| crystal | space group | method | VB1–VB2 splitting [eV] |
|---|---|---|---|
| C<sub>8</sub>H<sub>17</sub>N<sub>3</sub>O<sub>5</sub> | P2<sub>1</sub> | r2SCAN+rVV10 | 0.00 |